Crystal  Symmetry  Case  Functional  Remark  Result
Sr2Au2PAs  P-6m2  (11-20) surface, 8.8 Å film  sX-LDA  -  ionization energy 4.01 eV
Cd4ZnS5  I-4  -  HSE06  -  theoretical widest band gap in the vicinity of the Fermi level 2.311 eV; theoretical energy of the lowest unoccupied state relative to the highest occupied state 2.311 eV
AlSeI  C2/m, No. 12  S substitutional on I, 1 in every 12 substituted  r²SCAN+D3(BJ)  doubtful  cell spin magnetic moment 0.332 μ_B; largest local spin magnetic moment μ_spin 0.069 μ_B
BaAlAs2O8  P-3m1, No. 164  -  optB88-vdW  -  density of states N(E) averaged over approximately EF ± 0.4 eV 0.573 states/eV per atom
TaV3Te8  P-6m2, No. 187  neutral vanadium-on-Te antisite (site 2 of 4), vs. pure elements, 36 atoms/cell  LDA  doubtful: it includes the strain energy of another functional's geometry  formation enthalpy 3.65 eV
Mg2Zn4S3Se3  Cm  neutral S-on-Se antisite (next to 4 Zn), 48-atom cell, from the pure elements  r²SCAN  -  formation enthalpy -0.24 eV
Ba2Sr2Cu  P4/mmm, No. 123  -  vdW-DF2  -  density of states N(E) averaged over approximately EF ± 0.4 eV 1.114 states/eV per atom
Sc2Rh5B2Si  P4/mbm, No. 127  N substitutional on B, 1 in every 8 substituted  r²SCAN  -  density of states N(E) averaged over approximately EF ± 0.4 eV 0.303 states/eV per atom